Within r2SCAN+D4, HgIBr in No. 29 (anion: Br) is found to have a ΔE_hydrolysis (to HBr) of 1.09 eV per H₂O. Within r2SCAN+rVV10, CsFeSbBr6 in No. 2 (anion: Br) is found to have a ΔE_hydrolysis (to HBr) of 0.37 eV per H₂O.